compound  method  remark  result
film of Al(111) [Fm-3m] on LuMg(110) [Pm-3m]  r²SCAN+rVV10  -  work of separation 2.24 J/m²; shortest distance across 2.73 Å; contact potential 0.186 eV
AuLu gate electrode on a-Al2O3  DFT (r2SCAN)  a learned potential made the glass  work function of the parted electrode 3.17 eV; unrelaxed work of separation 2.54 J/m²
film of LaS(100) [Fm-3m] on Au(111) [Fm-3m], fit 4  r²SCAN+rVV10  -  work of separation 1.97 J/m²; shortest distance across 2.94 Å; contact potential -3.19 eV
film of SmRh(100) [Pm-3m] on ZrMo2(100) [Fd-3m]  r²SCAN+rVV10  -  work of separation 5.11 J/m²; shortest distance across 2.47 Å; contact potential 0.730 eV